| Compound | System | Functional | Remark | Result |
|---|---|---|---|---|
| Be on W's site in amorphous W4N | mean over sites | PBEsol on r²SCAN geometries | not checked against measurements; a learned potential made the glass; sites were chosen for an easy hop of the host's atom | dopant–vacancy pair binding energy, adjacent W vacancy, positive if attractive -0.23 eV; vacancy exchange barrier with a neighboring W vacancy 0.40 eV; activation energy of the vacancy hop relative to that of W itself (difference in barriers minus vacancy binding) -0.04 eV |
| W-site Ir in amorphous W39Si23N38 | mean of the per-site values | RPBE on r²SCAN geometries | not checked against measurements; a learned potential made the glass; only 2 sites gave a value; sites were chosen for an easy hop of the host's atom | dopant–vacancy pair binding energy, adjacent W vacancy, positive if attractive -0.09 eV; activation energy of the vacancy hop relative to that of W itself (difference in barriers minus vacancy binding) 0.03 eV |